{"formula": "potassium lead chloride (KPb₂Cl₅)", "sg": "P2₁/c", "xc": "PBE+D3", "remark": "it relaxed far from the starting structure", "highest phonon at Γ with LO-TO splitting [cm⁻¹]": 224}
{"formula": "gadolinium hexaboride (GdB₆)", "sg": "Pm3̄m", "xc": "RPBE", "theoretical band gap [eV]": 0.00}
{"formula": "zincblende copper(I) chloride", "experiment": "shear modulus = 8.9 GPa, Young's modulus = 24.8 GPa, Poisson's ratio = 0.396 (zincblende, Hill average from single-crystal stiffnesses, ultrasonic pulse), C11 = 45.4 GPa (sphalerite), C12 = 36.3 GPa (sphalerite)", "xc": "DFT (PBE)", "isotropic shear modulus [GPa]": 11.1, "isotropic Young's modulus [GPa]": 31.0, "isotropic Poisson's ratio": 0.394, "elastic constant C11 [GPa]": 57.1, "elastic constant C12 [GPa]": 44.6, "elastic constant C13 [GPa]": 44.6}
{"formula": "osbornite (titanium nitride)", "experiment": "shear modulus = 173 GPa (Brillouin scattering), Young's modulus = 350 GPa, Poisson's ratio = 0.25, C11 = 631 GPa (cubic), C12 = 165 GPa (cubic)", "xc": "r2SCAN meta-GGA", "isotropic shear modulus [GPa]": 202, "isotropic Young's modulus [GPa]": 495, "isotropic Poisson's ratio": 0.223, "elastic constant C11 [GPa]": 621, "elastic constant C12 [GPa]": 136, "elastic constant C13 [GPa]": 136}